First-principles data

Ni₂O₈Te₃ [No. 15] was studied in r²SCAN+U and PBEsol+U, where its maximum polar-mode LO frequency ωLO equals 758 1/cm.

cadmium chloride [No. 166] was studied in r²SCAN and r²SCAN+rVV10, where its maximum polar-mode LO frequency ωLO equals 239 1/cm.

Within r²SCAN+U and HSE06, delafossite silver chromite is found to have a maximum polar-mode LO frequency ωLO of 701 1/cm.

Within DFT (r2SCAN), Ca₆GaN₅ [No. 193] is found to have a maximum polar-mode LO frequency ωLO of 716 1/cm.

LaScSe₆Y₂ [No. 146] was studied in r²SCAN and r²SCAN+rVV10, where its maximum polar-mode LO frequency ωLO equals 268 1/cm.

Within r²SCAN and HSE06, IrO₆PtSr₂ [No. 12] is found to have a maximum polar-mode LO frequency ωLO of 719 1/cm.

Within r²SCAN and r²SCAN+rVV10, Pd(NO3)2 [P21/c] is found to have a maximum polar-mode LO frequency ωLO of 1573 1/cm.

AgGaSe₄Sn [No. 82] was studied in r²SCAN and r²SCAN+rVV10, where its maximum polar-mode LO frequency ωLO equals 261 1/cm.

Within r²SCAN and r²SCAN+rVV10, As2Se2S [R-3m] is found to have a maximum polar-mode LO frequency ωLO of 281 1/cm.

cadmium selenide [No. 186] was studied in r²SCAN and r²SCAN+rVV10, where its maximum polar-mode LO frequency ωLO equals 206 1/cm. When CdSe (wurtzite, P63mc) is measured, the zone-centre LO phonon is 211 cm⁻¹ (single crystal, A1).

Within DFT (r2SCAN), O₅S₂Sm₂Ti₂ [No. 139] is found to have a maximum polar-mode LO frequency ωLO of 1026 1/cm.

AgAuBaGeSe₄ [No. 5] was studied in r²SCAN and r²SCAN+rVV10, where its maximum polar-mode LO frequency ωLO equals 292 1/cm.

Within r²SCAN and r²SCAN+rVV10, iridium(III) bromide [No. 12] is found to have a maximum polar-mode LO frequency ωLO of 230 1/cm.

calcium tungstate [No. 13] was studied in DFT (r2SCAN), where its maximum polar-mode LO frequency ωLO equals 926 1/cm.

SrZnTeO5 [C2/c] was studied in DFT (r2SCAN), where its maximum polar-mode LO frequency ωLO equals 781 1/cm.

LiNbO3-type zinc metatitanate was studied in DFT (r2SCAN), where its maximum polar-mode LO frequency ωLO equals 790 1/cm.